With rev-vdW-DF2, we obtain for the CH₃O* → CH₃* + O* step on the Si-terminated RhSi(011) slab (MnP prototype, axes b < a < c) (remark: not checked against measurements) an energy change of the surface reaction, each species adsorbed on its own of 0.15 eV.

Calculations on the step in which adsorbed CCHCHCHCCHO and adsorbed O react to give adsorbed CCCHCHCCHO and adsorbed OH on Mo(111) with r²SCAN+rVV10//rev-vdW-DF2 (remark: not checked against measurements) yield an energy change of the surface reaction, each species adsorbed on its own of -0.10 eV.

Calculations on the reaction [C2H3O2]* + HfCp2Cl2 → Cl* + [C2H3O2]Hf(C5H5)2Cl* (HfCp2Cl2 = dichlorobis(cyclopentadienyl)hafnium) at a full inhibitor layer of acetic acid (bound by AcOH → C2H3O2* + ½ H2; 7.6 per nm²), less one molecule per cell, on clean Ru(0001) (1.57 nm² supercell) with optB88-vdW//r²SCAN+rVV10 (remark: not checked against measurements) yield a reaction energy from the separated reactants to the adsorbed products of -0.83 eV.

With RPBE//r²SCAN+rVV10, we obtain for the ligand transfer F* + AlCl3 → Cl* + AlFCl2, which hands Cl to a top Al atom (originally bonded to 3 O and 3 F) on fluorinated α-Al2O3(0001), with 15.3 F per nm² (1.37 nm² cell) (remark: not checked against measurements; a surface atom is also pulled from its site) an energy change from the separated reactants to the products as adsorbed, desorption not included of 1.05 eV.

With optB88-vdW//rev-vdW-DF2, we obtain for the reaction Rh(Me-amd)* + H* → Rh* + HMe-amd* on Rh(111) (HMe-amd: N,N'-dimethylacetamidine, Me-amd: N,N'-dimethylacetamidinate) (remark: this method puts whole depositions too far uphill) an energy change of the surface reaction, each species adsorbed on its own of 0.10 eV.

Calculations on the reaction TiHI₃* + H* → TiI₃* + H₂* on Al-terminated Al₃Ti(110) with RPBE//rev-vdW-DF2 (remark: this method puts whole depositions too far uphill) yield an energy change of the surface reaction, each species adsorbed on its own of 0.29 eV.

With rev-vdW-DF2, we obtain for the reaction Ti(CH3CH(CH3)O)4(NH2)* → Ti(CH3CH(CH3)O)3(NH2)* + CH3CH(CH3)O* on N/Ti-terminated TiN(100) (remark: this method puts whole depositions too far uphill) an energy change of the surface reaction, each species adsorbed on its own of 0.09 eV.

With r²SCAN+rVV10//rev-vdW-DF2, we obtain for the reaction SiH4* → SiH3* + H* on Si-terminated tetragonal MoSi2(112) precovered with 4.0 N(CH3)2 per nm² (surface cell area 1.24 nm²) (remark: not checked against measurements; an adsorbed state may be short-lived) an energy change of the surface reaction, each species adsorbed on its own of -0.49 eV.